First-principles data

Formula  Space group  Theory  Result
Rh(O$_2$)F$_4$  #2  r2SCAN+rVV10  net moment 0.00 μB/atom
Ti2NbN  R-3m  r2SCAN  unscreened plasma energy of free electrons 4.26 eV; least unscreened plasma energy over polarisations 3.68 eV; lowest plasmon 17.13 eV; sunlight absorbed by an opaque piece 42 %; daylight through a 10 nm film 22 %; width of hyperbolic range 0.00 eV
Sc$_2$PdGa$_3$  #69  r2SCAN  states at the Fermi level per eV per atom of its element (Sc 3d) 0.99; states at the Fermi level per eV per atom of its element (Pd 4d) 0.27; states at the Fermi level per eV per atom of its element (Ga 4s) 0.017; states at the Fermi level per eV per atom of its element (Ga 4p) 0.30
VOF3  P21/c  r2SCAN+rVV10 shifted to the HSE06 gap  refractive index at 589 nm (along c) 1.83; refractive index at 589 nm (along b) 2.05; refractive index at 589 nm (perpendicular to the bc plane) 2.10
C$_5$H$_8$O$_7$P$_2$S$_2$  #15  HSE06  calculated band gap 4.21 eV
Mg2NiAu8  Immm  r2SCAN  states at Fermi level with spin-orbit coupling 0.37 per eV per atom
C$_{14}$H$_{12}$N$_2$NiO$_2$  #14  r2SCAN+rVV10  electron mass (along b) 2.4 m_e; electron mass (at 2° from the normal to the ab plane) 2.9 m_e; electron mass (at 2° from a) 14 m_e
LiLaTh2N4  Cmcm  r2SCAN  energy above hull 3 meV/atom; cohesive energy 6.13 eV/atom; density 8.59 g/cm³; formation energy with spin-orbit coupling -1.567 eV/atom
CaIn2Ga  P4/mmm  r2SCAN  absorption of a small sphere in water (400 to 700 nm) 9.5 μm²/μm³; absorption of a small sphere in water (700 to 1350 nm) 1.9 μm²/μm³
FeAs  #194  r2SCAN  net moment 0.00 μB/atom
Y$_3$SbAs$_2$  #164  r2SCAN+rVV10  states at Fermi level with spin-orbit coupling 0.12 per eV per atom
Ca$_4$AlSn$_3$  #140  r2SCAN  interband ε2 (3 eV) 16; interband ε2 (5 eV) 6.3